Computed values

| Crystal | Symmetry | System | Functional | Remark | E_surf [J m⁻²] |
|---|---|---|---|---|---|
| ordered ZnSe₀.₇₅S₀.₂₅(331) | P4̄3m | - | DFT-r2SCAN | - | 0.60 |
| L12 Cu₃Au(100) | Pm3̄m | - | DFT-r2SCAN | - | 1.54 |
| SrGeS₃(112̄) | P2₁/c | - | r²SCAN+rVV10 | - | 0.48 |
| double perovskite Ba₂NiMoO₆(210) | Fm3̄m | - | r²SCAN+U | - | 1.14 |
| NaNi₄Zn₈(100) | I4/mmm | no spin | DFT-r2SCAN | - | 1.23 |
| La₂ZnO₄(110) | Cmce | - | DFT-r2SCAN | - | 0.99 |
| pyrochlore Bi2Sn2O7 | Fd-3m | (110) surface | DFT-r2SCAN | may be polar | 1.19 |
| AgCuAl₂Te₄(101) | I4̄ | - | DFT-r2SCAN | - | 0.36 |
| BaZnOS(011) | Cmcm | - | DFT-r2SCAN | - | 0.62 |
| La3Ga8 | Immm | (017) surface | DFT-r2SCAN | - | 0.96 |
| MgZrO₃(202̄5) | R3̄ | - | DFT-r2SCAN | - | 1.30 |
| VAs₂(101̄) | C2/m | - | DFT-r2SCAN | - | 0.97 |
| Y₅Ge₃(0001) | P6₃/mcm | - | DFT-r2SCAN | - | 1.19 |
| LaGaBi₂(303̄1) | P6/mmm | - | r²SCAN+rVV10 | - | 0.82 |
| CaFe2O4-type CaGa₂O₄(101) | - | - | DFT-r2SCAN | - | 1.37 |
| Ba₃Lu₄O₉(011̄2) | R32 | - | DFT-r2SCAN | perhaps lowered by a distortion | 0.93 |